First-principles data

Q: What does r2SCAN give for indium incorporated on the aluminum sublattice (In(Al)) (next to 10 Al and 3 Co) in Co2Al5 (space group P63/mmc) (substituted fraction x = 1/20)?
A: The substitution energy is 0.97 eV.